According to r2SCAN+U, copper titanate in Cc, #9 has a max. atomic moment of 0.70 μB, a J<sub>s</sub> of 0.00 T and a magnetic energy difference ΔE = E<sub>other</sub> − E<sub>FM</sub> (lowest-energy other order) of -3 meV per magnetic atom.
According to r2SCAN+rVV10, S<sub>2</sub>Se<sub>4</sub>SiW<sub>2</sub> in P-3m1, #164 has a mean atomic volume of 19.8 Å³ per atom.
According to r2SCAN meta-GGA, Nb<sub>5</sub>Sn<sub>2</sub>Ta in P4/mmm, #123 has a theoretical density of 9.74 g/cm3, a decomposition energy ΔE<sub>d</sub> (compound minus competing phases) of 67 meV per atom, an E<sub>coh</sub> of 5.97 eV atom⁻¹ and a density of states at the Fermi energy of 0.71 per eV per atom.
According to Boltzmann equation in r2SCAN+U, with Ga's mass set to 58.9, RbNi2GaO6 in C2/m (temperature: 300, mass of: Ga, mass: 58.9) has an off-diagonal fraction of the phonon thermal conductivity at 300 K in an r2SCAN+U BTE calculation with the mass of one atomic species changed of 1.49 %, a four-phonon scattering fraction for heat-carrying phonons at 300 K (BTE, r2SCAN+U, one element's mass changed) of 8.1 %, a phonon mean free path at 50% cumulative lattice thermal conductivity at 300 K (BTE, r2SCAN+U, one element's mass changed) of 23.4 nm, an a-axis phonon thermal conductivity κ<sub>ph</sub> at T = 300 K (Boltzmann transport, r2SCAN with Hubbard U, one element's mass artificially changed) of 20.40 W m⁻¹ K⁻¹, a κ<sub>lat</sub>,b(300 K) from r²SCAN+U BTE calculations with the mass of one atomic species changed of 20.92 W m⁻¹ K⁻¹ and a κ<sub>L</sub> along c at 300 K (r2SCAN+U BTE, modified mass for one element) of 2.89 W m⁻¹ K⁻¹.
According to Boltzmann equation in PET-MAD, on a structure that the potential relaxed and DFT didn't, Bi<sub>12</sub>Cs<sub>4</sub>Ga<sub>4</sub>SnZn<sub>6</sub> in I-43m, #217 (temperature: 300) has an average κ<sub>L</sub> at 300 K (MLIP, BTE) of 1.05 W m⁻¹ K⁻¹, a κ<sub>L</sub> along the highest-κ<sub>L</sub> direction (BTE, MLIP, 300 K) of 1.05 W m⁻¹ K⁻¹, a smallest principal value of the MLIP-based BTE lattice thermal conductivity tensor at 300 K of 1.05 W m⁻¹ K⁻¹, a κ<sub>L</sub>,max/κ<sub>L</sub>,min at 300 K (MLIP, BTE) of 1.00, a MLIP-BTE average κ<sub>lat</sub> at 300 K with no isotope scattering of 1.05 W m⁻¹ K⁻¹ and an average phonon linewidth-to-frequency ratio at 300 K from the Boltzmann transport equation with a machine-learned interatomic potential of 2.20 %.
When InSb (F-43m) is measured, the ionisation energy is 4.77 eV (photothreshold). At the r2SCAN+rVV10 level, indium antimonide(100) surface in Pbam, #55 shows an ionization potential (IP) of 4.79 eV.
According to r2SCAN meta-GGA, Ba<sub>7</sub>HfO<sub>21</sub>Zr<sub>6</sub> in R-3, #148 has a mean atomic volume of 14.8 Å³ per atom.
At the r2SCAN meta-GGA level, CN<sub>2</sub>OSc<sub>4</sub> in P4/mmm, #123 shows a theoretical density of 4.20 g/cm3, a decomposition energy ΔE<sub>d</sub> (compound minus competing phases) of 69 meV per atom, an E<sub>coh</sub> of 6.60 eV atom⁻¹ and a density of states at the Fermi energy of 0.13 per eV per atom.
According to r2SCANh, Au<sub>3</sub>Ga<sub>4</sub>NaS<sub>8</sub> in C2, #5 has a formation energy per atom of -0.71 eV atom⁻¹.
At the r2SCAN meta-GGA level, B<sub>6</sub>Ta<sub>2</sub>Tm in P6/mmm, #191 shows a mean atomic volume of 9.7 Å³ per atom.
According to PBE0, LuZn3Hf3F21 in C2/c has a low-frequency dielectric constant of 6.3.
At the HSE06 hybrid DFT level, LiS<sub>2</sub>Sb in R-3m, #166 shows a calculated electronic band gap of 1.48 eV.
According to r2SCAN, static, by perturbation theory, NaAsP2S6 in P1, #1 has a powder average of the second-order non-linear coefficient d at zero frequency of 38.00 pm/V and a maximum static SHG coefficient for parallel polarizations of 86.14 pm/V.
At the r2SCAN meta-GGA level, Na<sub>2</sub>Sn<sub>5</sub>Zn in C2, #5 shows a formation energy per atom of -0.17 eV atom⁻¹.
According to G0W0@r2SCAN, F<sub>6</sub>Na<sub>3</sub>Tl in P31c, #159 (gap: G0W0) has a calculated G0W0 direct quasiparticle gap of 7.53 eV.
According to HSE06+D3, As<sub>4</sub>H<sub>8</sub>O<sub>16</sub>Tc in P-1, #2 has a mean atomic volume of 10.8 Å³ per atom.
At the r2SCAN+U, quasi-harmonic to first order level, Ac<sub>2</sub>Cu<sub>2</sub>O<sub>5</sub> in Pbam, #55 shows an average linear thermal expansion coefficient at 300 K (r2SCAN+U) of 12.7 ppm/K, a mean linear thermal expansion coefficient from 300 to 1000 K calculated with r2SCAN+U of 13.8 ppm/K, a r2SCAN+U Grüneisen parameter γ at 300 K of 1.93 and a r2SCAN+U thermal pressure coefficient at 300 K of 5.07 MPa/K.
At the HSE06 hybrid DFT level, LiBeN in P4/nmm shows a calculated electronic band gap of 5.01 eV.
At the Meep, on r2SCAN level, MnReV<sub>2</sub> in P4/mmm, #123 shows an extinction ratio of the wire-grid polariser at a wavelength of 365 nm of 45.2 dB and a TM transmittance of the wire-grid polarizer at 365 nm of 61 %.
At the HSE06 hybrid DFT level, gallium(III) selenide in C2/m, #12 shows a net magnetic moment μ of 0.00 μ_B/atom.
According to Boltzmann equation in the hybrid HSE06, O<sub>4</sub>PtV in C2/m, #12 (temperature: 300) (remark: without scattering by spins) has an average lattice thermal conductivity at 300 K from the Boltzmann transport equation (HSE06) of 34.01 W m⁻¹ K⁻¹, a phonon thermal conductivity κ<sub>ph</sub> at 300 K in the direction of poorest heat conduction, calculated with HSE06 of 13.54 W m⁻¹ K⁻¹ and a κ<sub>lat</sub> anisotropy (most conductive over least conductive direction) at T = 300 K in HSE06 of 4.7.
Experiment gives BAs (F-43m) a Debye temperature of 800 K (zincblende). According to r2SCAN+rVV10, from the elastic constants, cubic boron arsenide has a longitudinal sound velocity v<sub>l</sub> (polycrystalline average) of 7.90 km s⁻¹, a S-wave velocity V<sub>S</sub> of the polycrystalline aggregate of 5.13 km s⁻¹ and a Debye characteristic temperature from elastic data of 699 K.
According to r2SCAN meta-GGA, Ag2ZnSiTe4 in I-4 has a theoretical density of 5.69 g/cm3 and an E<sub>coh</sub> of 2.85 eV atom⁻¹.
At the r2SCAN meta-GGA level, ZnSi2PN5 in P21 shows a mean atomic volume of 10.7 Å³ per atom.
At the r2SCAN meta-GGA level, AgGaSeS in Cc shows a theoretical density of 5.19 g/cm3, a decomposition energy ΔE<sub>d</sub> (compound minus competing phases) of 3 meV per atom and an E<sub>coh</sub> of 3.38 eV atom⁻¹.
According to r2SCAN meta-GGA, C<sub>4</sub>LiO<sub>2</sub>Ti<sub>5</sub> in P-3m1, #164 (spin-orbit: if heavy) has an electrical resistivity due to phonon scattering at 300 K in the direction of highest conductivity (r²SCAN plus any spin-orbit coupling correction) of 10.41 μΩ cm, a maximum-to-minimum directional resistivity ratio from r2SCAN with any spin-orbit coupling correction of 84.78, a ρ<sub>ph</sub>(77 K) from Ziman's formula (r2SCAN, with any SOC correction) of 0.63 μΩ cm, a temperature coefficient of resistivity (TCR) due to electron-phonon scattering at 300 K of 0.529 % per K, a Drude relaxation time at 300 K (r2SCAN, with any spin-orbit correction) of 30.7 fs and a plasma frequency ω<sub>p</sub> (r²SCAN, with any spin-orbit correction) of 3.21 eV.
According to r2SCAN meta-GGA, KSb<sub>2</sub>Zn<sub>2</sub>(105) surface in I4/mmm, #139 has a WF of 3.90 eV.
According to HSE06 hybrid DFT, GaSCl in Pbca has a net magnetic moment μ of 0.00 μ_B/atom.
At the r2SCAN meta-GGA level, PbC<sub>2</sub>NH<sub>8</sub>I<sub>2</sub>Br in P1, #1 shows a formation energy per atom of -0.42 eV atom⁻¹.
According to r2SCAN+U, Cu2MoO4 in I-42d has a mean atomic volume of 13.4 Å³ per atom.
According to r2SCAN meta-GGA, AgLiPbS<sub>4</sub>Si in I-4, #82 (carriers: holes, per-atom: 0.1) has a superconducting T<sub>c</sub> at 0.1 holes/atom (r2SCAN) of 0.4 K, a r2SCAN superconducting transition temperature from anisotropic theory with 0.1 holes per atom of 0.5 K, an EPC constant λ at a p-type doping level of 0.1 holes/atom (r2SCAN) of 0.41 and a logarithmic average phonon frequency ω<sub>log</sub> at 0.1 holes per atom in r2SCAN of 10.1 meV.
As measured, SiO2 (alpha, P3121) has a formation enthalpy of -910.94 kJ/mol (298 K). At the r2SCAN meta-GGA level, silica in P2<sub>1</sub>, #4 shows a formation energy per atom of -3.01 eV atom⁻¹.